Calculated properties

[SevenNet-0 (machine-learned potential)] ordered Ba₀.₅Sr₀.₅Zr₀.₅Ti₀.₅O₃ (Pmmm, no. 47) (remark: doubtful: the cell and its end members may not have kept one structure): excess enthalpy over a mechanical mixture of P4/mmm Ba₂ZrTiO₆ and P4/mmm Sr₂ZrTiO₆ = 2.285 meV atom⁻¹